Simulation summary

HSE06 run on Ba2BiFeO5 [Cmc2_1, No. 36] finished: electronic dielectric constant = 4.29, index of refraction = 2.07, refractive index anisotropy (Δn) = 0.146, normal-incidence reflectivity from ε∞ = 0.122, high-frequency polarizability α∞ = 19.6 Å³ per formula unit
HSE06 run on Ba2Ga2O5 [Imma, No. 74] finished: electronic dielectric constant = 3.94, index of refraction = 1.98, refractive index anisotropy (Δn) = 0.033, normal-incidence reflectivity from ε∞ = 0.109, high-frequency polarizability α∞ = 15.3 Å³ per formula unit
r2SCAN run on Ba2CuGaS4 [P2_1/m, No. 11] finished: electronic dielectric constant = 5.93, index of refraction = 2.44, refractive index anisotropy (Δn) = 0.080, normal-incidence reflectivity from ε∞ = 0.175, high-frequency polarizability α∞ = 28.9 Å³ per formula unit, ωLO,max = 383 cm-1
r2SCAN run on MgZn4Se5 [P3m1, No. 156] finished: electronic dielectric constant = 5.86, ionic dielectric constant ε_ion = 2.97, index of refraction = 2.42, refractive index anisotropy (Δn) = 0.011, normal-incidence reflectivity from ε∞ = 0.172, high-frequency polarizability α∞ = 34.6 Å³ per formula unit
r²SCAN+U and HSE06 run on La3MnGa5O14 [P321] finished: electronic dielectric constant = 3.90, index of refraction = 1.97, refractive index anisotropy (Δn) = 0.042, normal-incidence reflectivity from ε∞ = 0.107, high-frequency polarizability α∞ = 34.9 Å³ per formula unit, ωLO,max = 763 cm-1
HSE06 run on La2MgZrO6 [P21/c] finished: electronic dielectric constant = 4.14, index of refraction = 2.04, refractive index anisotropy (Δn) = 0.041, normal-incidence reflectivity from ε∞ = 0.116, high-frequency polarizability α∞ = 16.2 Å³ per formula unit
HSE06 run on Sr4CoMn2O9 [P1, No. 1] finished: electronic dielectric constant = 4.23, index of refraction = 2.06, refractive index anisotropy (Δn) = 0.209, normal-incidence reflectivity from ε∞ = 0.119, high-frequency polarizability α∞ = 25.6 Å³ per formula unit
HSE06 run on As2Se2S [R-3m] finished: electronic dielectric constant = 21.6, index of refraction = 4.65, refractive index anisotropy (Δn) = 1.755, normal-incidence reflectivity from ε∞ = 0.417, high-frequency polarizability α∞ = 23.1 Å³ per formula unit; vs measured: As2Se2S (amorphous): refractive index = 2.7 (at 1550 nm)
r²SCAN and r²SCAN+rVV10 run on Ba2Te2S5 [P-1, No. 2] (remark: has imaginary modes) finished: electronic dielectric constant = 7.53, index of refraction = 2.74, refractive index anisotropy (Δn) = 1.299, normal-incidence reflectivity from ε∞ = 0.217, high-frequency polarizability α∞ = 44.3 Å³ per formula unit, ωLO,max = 347 cm-1
r2SCAN run on Mg2GaPN4 [Pmn2_1, No. 31] finished: electronic dielectric constant = 4.36, ionic dielectric constant ε_ion = 4.32, index of refraction = 2.09, refractive index anisotropy (Δn) = 0.120, normal-incidence reflectivity from ε∞ = 0.124, high-frequency polarizability α∞ = 11.1 Å³ per formula unit
r²SCAN+U+rVV10 and HSE06 run on NH4V(NH3)O(PO4) [P2_1, No. 4] finished: electronic dielectric constant = 2.74, ionic dielectric constant ε_ion = 2.99, index of refraction = 1.66, refractive index anisotropy (Δn) = 0.056, normal-incidence reflectivity from ε∞ = 0.061, high-frequency polarizability α∞ = 11.9 Å³ per formula unit
HSE06 run on KCrP2S7 [C2, No. 5] finished: electronic dielectric constant = 4.63, index of refraction = 2.15, refractive index anisotropy (Δn) = 0.432, normal-incidence reflectivity from ε∞ = 0.134, high-frequency polarizability α∞ = 34.6 Å³ per formula unit